First-principles data

La2IrAuZn4 (space group Amm2) by r²SCAN -> field gradient Vzz (Ir) 37.9 ×10²¹ V/m², field gradient's asymmetry (Ir) 0.28, quadrupole coupling size (Ir) 748 MHz, highest NQR line (Ir) 379 MHz, field gradient Vzz (Au) 29.0 ×10²¹ V/m², field gradient's asymmetry (Au) 0.04
Ca8PtZn2 (space group C2/m) by r²SCAN -> field gradient Vzz (Pt) -2.90 ×10²¹ V/m², field gradient's asymmetry (Pt) 0.91
La2AuSi2 (space group C2/m, #12) by r²SCAN -> field gradient Vzz (Au) 34.3 ×10²¹ V/m², field gradient's asymmetry (Au) 0.14, quadrupole coupling size (Au) 453 MHz, highest NQR line (Au) 227 MHz
Y3MgCuAu2In2 (space group Amm2, #38) by r²SCAN -> field gradient Vzz (Au) 20.4 ×10²¹ V/m², field gradient's asymmetry (Au) 0.53, quadrupole coupling size (Au) 269 MHz, highest NQR line (Au) 141 MHz
Rb2HgZn2Se4 (space group C2/m) by r2SCAN+rVV10 -> field gradient Vzz (Hg) 45.0 ×10²¹ V/m², field gradient's asymmetry (Hg) 0.06
Sc4IrCl4 (space group C2/c) by r²SCAN -> field gradient Vzz (Ir) 23.2 ×10²¹ V/m², field gradient's asymmetry (Ir) 0.03, quadrupole coupling size (Ir) 458 MHz, highest NQR line (Ir) 229 MHz
Ti5Pd5Pt2 (space group C2/m) by r²SCAN -> field gradient Vzz (Pt) 7.33 ×10²¹ V/m², field gradient's asymmetry (Pt) 0.90
NaMgHgF5 (space group C2/c, #15) by r²SCAN -> field gradient Vzz (Hg) 41.7 ×10²¹ V/m², field gradient's asymmetry (Hg) 0.02, quadrupole coupling size (Hg) 390 MHz, highest NQR line (Hg) 195 MHz
FeRhPt2 (space group P4/mmm, #123) by r²SCAN -> field gradient Vzz (Rh) -1.07 ×10²¹ V/m², field gradient Vzz (Pt) -4.62 ×10²¹ V/m², field gradient's asymmetry (Pt) 0.15
Ba3Pt2Zn2 (space group Immm, #71) by r²SCAN -> field gradient Vzz (Pt) 17.9 ×10²¹ V/m², field gradient's asymmetry (Pt) 0.55
Y2Ni2Pt (space group Immm, #71) by r²SCAN -> field gradient Vzz (Pt) 19.8 ×10²¹ V/m², field gradient's asymmetry (Pt) 0.86
CsHgSbCl6 (space group P312, #149) by r2SCAN+rVV10 -> field gradient Vzz (Hg) 0.161 ×10²¹ V/m², field gradient's asymmetry (Hg) 0.00